Calculated properties

r²SCAN run on BrI2InPb (Cm) finished: mean first-shell distance at the Pb site = 3.138 Å
HSE06 run on O5PbTi2 (C2) finished: mean first-shell distance at the Pb site = 2.683 Å
r²SCAN run on GaIn2Pb3Sr2Zn2 (C2) finished: mean first-shell distance at the Pb site = 3.108 Å
r2SCAN+rVV10 run on Pb4SSeTe2 (Pm) finished: mean first-shell distance at the Pb site = 3.002 Å
r²SCAN run on Pb2Si3C3 (Pm) finished: mean first-shell distance at the Pb site = 2.543 Å